r2SCAN meta-GGA run on ZrCoZn2 in Pmmn finished: average volume of zirconium atoms by Bader partitioning = 14.7 Å^3, average volume of cobalt atoms by Bader partitioning = 16.5 Å^3, average volume of zinc atoms by Bader partitioning = 14.9 Å^3
r2SCAN meta-GGA run on Ba2Sr2Ca3 in R-3m finished: average volume of barium atoms by Bader partitioning = 48.2 Å^3, average volume of strontium atoms by Bader partitioning = 35.9 Å^3, average volume of calcium atoms by Bader partitioning = 65.9 Å^3
r2SCAN meta-GGA run on ScPdB4 in Pbam, No. 55 finished: average volume of scandium atoms by Bader partitioning = 9.8 Å^3, average volume of palladium atoms by Bader partitioning = 14.0 Å^3, average volume of boron atoms by Bader partitioning = 8.7 Å^3
r²SCAN+rVV10 run on AgPbBiCl6 in P-31c, No. 163 finished: average volume of silver atoms by Bader partitioning = 19.1 Å^3, average volume of lead atoms by Bader partitioning = 24.5 Å^3, average volume of bismuth atoms by Bader partitioning = 20.2 Å^3, average volume of chlorine atoms by Bader partitioning = 31.9 Å^3